Simulation summary

r2SCAN with HSE06 band edges run on Ca2BaSi3O9 (P-1), potassium substitutional on barium (K_Ba) (remark: further charges may be stable) finished: number of unpaired electrons in the 0 charge state = 1, number of unpaired electrons in the -1 charge state = 0.00
r2SCAN with HSE06 band edges run on Ca3SbBO3 (P63/mmc), hydrogen in an interstitial position (H_i) finished: number of unpaired electrons in the +1 charge state = 0.00, number of unpaired electrons in the 0 charge state = 1, number of unpaired electrons in the -1 charge state = 0.00